Computed values

lanthanum cesium selenide (LaCsSe2) (space group R-3m, No. 166); PBEsol; electron effective mass 0.55 m₀
C14H8O2 (space group P2_1/c, No. 14); r²SCAN+D3(BJ); electron effective mass 2.87 m₀
barium lead oxide (Ba3PbO5) (space group P-43m, No. 215); OFR2; electron effective mass 0.44 m₀
LiCdInSe3 (space group Cm), +3% biaxial strain in the (010) plane; PBEsol; electron effective mass 0.14 m₀